Simulation summary

Calculations on rhombohedral ordered SnS1.75Te0.25 in R3m with SevenNet-l3i5 (machine-learned potential) yield a lowest ω_opt(Γ) (< 0 if imaginary) of 46.55 cm^-1.